Simulation summary

1. BaSr2Co3O6 (C2, No. 5): PBE electronic density of states near the Fermi level (within about 0.4 eV) 0.556 states/eV per atom, electron spin polarization in an energy window around E_F -74.04 %, max. atomic spin moment m_s 2.444 μ_B
2. VTaO4 (I-4m2): PBE (remark: doubtful: it includes the strain energy of another functional's geometry) enthalpy of formation -2.6 eV atom⁻¹
3. Ag, thin film exposing the (111) face, about 9 Å thick: r2SCAN work function Φ 4.5 eV
4. Mo2SSe3 (P-3m1, No. 164), point defect S_Mo^{0} (next to 3 S and 3 Se), 36-atom cell: PBE+D3(BJ) (remark: doubtful) total magnetization of the cell 0.124 μ_B, max. atomic spin moment m_s 0.020 μ_B
5. GdGaO3 (C2/m), (001) surface, 5.8 Å film: SevenNet-0 (machine-learned potential) surface energy γ 1.3 J/m2
6. InBP2(11-20) surface (R3m, No. 160), 7.4 Å film: PBEsol VBM depth below vacuum 5.0 eV
7. wurtzite ZnSe (P63mc), (10-10) surface, 10.3 Å film: PBE+D3(BJ) conduction band minimum below the vacuum level 3.8 eV; vs measured: ZnSe (cubic, F-43m): electron affinity = 4.09 eV
8. ZnInAlS4 (R3m, No. 160), point defect In_Zn^{0}, 28-atom cell, from the pure elements: r2SCAN (remark: doubtful: it includes the strain energy of another functional's geometry) defect formation energy 1.1 eV
9. InSe (R3m, No. 160), 2D sheet, 2 layers: PBE conduction-band effective mass 0.16 mₑ
10. CuCrSe2(11-20) surface (R3m, No. 160), 3.7 Å film: vdW-DF2 work function Φ 5.1 eV
11. TiMoS3Se (P3m1, No. 156), point defect V_Se^{0}, 24-atom cell, from the pure elements: r²SCAN+D3(BJ) defect formation energy 1.2 eV
12. As4S3Se3 (Cm), sheet, 2 layers: LDA (remark: doubtful) VBM depth below vacuum 5.3 eV
13. Bi5SbSeTe8, neutral Se-on-Te antisite (site 3 of 8) in a sheet, 30-atom cell: HSEsol VBM depth below vacuum 5.7 eV
14. cubic SrTiO3 (Pm-3m), neutral O vacancy, 35-atom cell, from the pure elements: AM05 (remark: doubtful: it includes the strain energy of another functional's geometry) defect formation energy 5.3 eV
15. MnP2SnSe6, 2D sheet: LDA ⟨d_NN⟩ 2.326 angstrom, thickness excluding van der Waals radii 3.420 angstrom, lattice parameter a 6.496 angstrom, average distance between each Se atom and its closest neighbour 2.211 angstrom
16. osbornite (TiN), (110) surface, 4.5 Å film: PBEsol electronic density of states near the Fermi level (within about 0.2 eV) 0.562 states/eV per atom